Formula; Symmetry; System; Method; Result
V3Mo5N8; P2/m, #10; point defect v_V^{0} (site 1 of 2), supercell of 32 atoms; r2SCAN+rVV10; "density of states within about 0.4 eV of the Fermi level 0.302 states/eV per atom; net spin moment of the cell 0.086 μB; largest spin moment on one atom 1.343 μB"
Hf2VAuC; P4/mmm, #123; -; r²SCAN; "density of states within about 0.4 eV of the Fermi level 0.385 states/eV per atom; spin polarisation near the Fermi level 3.64 %"
NaCd4As3; R-3m; -; PBEsol; density of states within about 0.4 eV of the Fermi level 0.089 states/eV per atom
HfTiAl2; P4/mmm; neutral H interstitial, 32-atom cell; HISS; density of states within about 0.4 eV of the Fermi level 0.430 states/eV per atom